First-principles data

Compound; Case; Functional; Remark; Result
a-Al2O3 (7.2 F/nm²); O atom (bonded to C, and to Al of the surface) of intact adsorbed HCOOH, at a coverage of 0.90/nm²; r2SCAN on r2SCAN+rVV10 geometries; "one small patch, and a learned potential made the glass; the surface is metastable, as it has a lower form"; "Q_Bader of O (ground state) -1.30 e; final-state partial charge on O from Bader analysis, including the charge of the core hole -0.73 e; core-hole-induced increase in the adsorbate's Bader electron count (overestimates CT) 0.10"
α-cristobalite SiO2(101) terminated by 4.9 non-geminal single silanol groups per nm²; reaction O-H* + SiMe3(NC4H8) → O-SiMe3* + pyrrolidine (first ligand exchange), surface supercell of 1.63 nm²; HSE06-D3(BJ)//r2SCAN+rVV10; not checked against measurements; "adsorption energy of the reactant before it reacts (negative values mean binding) -1.11 eV; E(separated products) − E(separated reactants) -0.92 eV; reaction energy at the most stable site found, from separated reactants to separated products -1.02 eV"
the transition state of the gas-phase addition MoO2Br2 + H2 → Mo(OH)2Br2; singlet path; ωB97X-D3(BJ); -; "magnitude of the imaginary vibrational frequency 2049 cm-1; internuclear distance R(Mo–H) of the additional bond between the two reactant fragments 2.39 Å; Mayer bond order of the extra molybdenum–hydrogen bond connecting the two reactant fragments 0.18; Hirshfeld partial charge summed over the first reactant's atoms -0.10 e"
t-phase ZrO2 (P42/nmc) with 3.12% Mg (cation-site basis) and 1.56% compensating O vacancies (O-site basis); film constrained in plane to the (111) net of the polar phase, biaxially strained by +2%, own lowest-energy orientation, alloy modeled by one Zr31MgO63 SQS; r2SCAN+rVV10; the tetragonal cell is distorted, and is tetragonal only on average; "crystal volume per cation-sublattice site 34.16 Å3; mean biaxial stress (tension positive) 3.3 GPa"
clean m-HfO2(-111); "surface Hf atom (bonded to 6 O, and to O of the adsorbate; 1.0 Å below the adsorbate-free surface's top heavy atom; one of 2 alike) beside intact adsorbed acetylacetone (enol), at a coverage of 0.76/nm²"; HSE06 ΔSCF on r2SCAN+rVV10 geometries; "its lab check passed, but had no case like this; at best metastable, as a reacted form is lower; less sure for a transition metal in a compound"; Hf 4f7/2 relative binding energy (substrate line set to zero) 0.09 eV
the gas-phase ion-pair formation e⁻ + MoO2(NH2)2 → MoO2(NH2)⁺ + NH2⁻ + e⁻; -; r2SCAN-D4//ωB97X-D3(BJ); not checked against measurements; thermochemical onset at 0 K 11.64 eV
zinc-blende gallium arsenide; vacancy on the arsenic sublattice complexed with a vacancy on the gallium sublattice (VAs–VGa), charge -1, spin 1/2, about Cs symmetry, nucleus: As with 4 Ga at 2.45 to 2.46 Å, 6.21 Å from the atom with the most spin, mean of 2 alike; DD-PBE0 on HSE06 geometries; this charge is never the stable one; "⁷⁵As NQCC 7.33 MHz; local spin population from Voronoi analysis 0.014 electrons"
gas-phase reaction Hf(CH3)2Cp2 + SiH3OH → Hf(OSiH3)(CH3)Cp2 + CH4; "second reactant: a molecular model of a lone silanol, in its smallest model; surface modeled: silica"; PBE0-D3(BJ)//ωB97X-D3(BJ); not checked against measurements; 298 K activation enthalpy for the singlet channel measured from the separated-reactant asymptote 9.5 kJ mol⁻¹
tetragonal (P42/nmc) HfO2 doped with 3.12 at.% Si (cation basis); no applied stress, one SQS realization with cell contents Hf31SiO64; HSE06 on r2SCAN+rVV10 geometries; not checked against measurements; "highest occupied state relative to that of the ferroelectric Pca2_1 phase (anion alignment) -0.13 eV; E_CBM − E_CBM(polar Pca21 phase), aligned at the anions 0.11 eV"
tetragonal (P42/nmc) Hf0.5Zr0.5O2 with Sc on 12.5% of the cation sites and Ta on 12.5% of the cation sites; stress-free, one quasi-random Hf12Zr12Sc4Ta4O64 cell; r2SCAN+rVV10; not checked against measurements; "shortest edge length of the pseudo-cubic unit cell 5.055 Å; middle pseudocubic lattice parameter 5.056 Å; largest of the three pseudocubic cell lengths 5.185 Å"
a-InGaO (In:Ga = 1:1); "Ga atom (bonded to 4 O; 2.78 Å from the defect) at interstitial H (charge -1; as a hydroxyl; nearest metals Ga at 2.4 Å, Ga at 2.5 Å, Ga at 2.5 Å, Ga at 2.8 Å and In at 2.9 Å)"; HSE06 on r2SCAN geometries; "such values missed their lab check; a learned potential made the glass; it may ionize in a larger cell; metals trap two of the electrons, and in HSE06 such forms are almost never as stable as charge +1; includes a lasting rearrangement of the glass"; ⁷¹Ga quadrupolar coupling constant C_Q -26.6 MHz
near-interfacial V_O in an amorphous HfO2/InGaZnO4 bilayer, both layers amorphous; site with 1 Ga, 2 In and 1 Zn neighbors in amorphous InGaZnO4, 2.4 Å away from interface 1; DFT-r2SCAN; "one site in one model; one charge is only metastable; the glass itself may hold the carrier; includes a wider rearrangement of the stack; the same calculation in HSE06 missed its lab check"; (+1/0) charge transition level above the a-InGaZnO4 VBM 1.53 eV